DFT results

[r²SCAN] cubic TaFe4Ru (F-43m, cubic): mean atomic volume = 13.1 Å^3/atom
[r2SCAN + spin-orbit coupling] triclinic Tl2Te3O7 (P-1, triclinic): valence-band spin splitting Δ_v = 0.00 meV, linear spin-splitting coefficient for holes = 0.00 eV Å, energy separation of the spin-split conduction bands = 0.00 meV, conduction-band spin-splitting constant α = 0.00 eV Å